DFT results

With harmonic transition-state theory on optB88-vdW//rev-vdW-DF2, we obtain for the reaction Mo((CH3)3CN)2(N(CH3)2)2* → Mo(CH3C(CH2)(CH3)N)((CH3)3CN)(N(CH3)2)2* + H* on Mo(321) precovered with 7.8 O per nm² (1.67 nm² cell) (remark: the same calculation in rev-vdW-DF2 missed its lab check on clean surfaces' barriers; the layer rearranges into a higher form than its reference, and a lower one may exist; may be too fast, as any rise to the separated fragments isn't counted) a log10 of the reactive sticking coefficient at 300 °C, neglecting site blocking by the layer of 0.0.

Calculations on the reaction CH3OH* → CH3O* + H* on Rh(211) precovered with 1.7 (MeCp) per nm² (1.78 nm² cell) with harmonic transition-state theory on optB88-vdW//rev-vdW-DF2 (remark: the same calculation in rev-vdW-DF2 missed its lab check on clean surfaces' barriers; the layer has a lower arrangement that the search missed; any barrier to entering the layer is left out) yield a log10 of the reactive sticking coefficient at 300 °C, neglecting site blocking by the layer of -0.3.

With harmonic transition-state theory on RPBE//rev-vdW-DF2, we obtain for Ru(CO)5* → Ru(CO)4* + CO* on Ru(0001) precovered with 7.5 H atoms/nm² (1.59 nm² cell) (remark: may be too fast, as any rise to the separated fragments isn't counted) a log10 of the reactive sticking coefficient at 300 °C, neglecting site blocking by the layer of 0.0.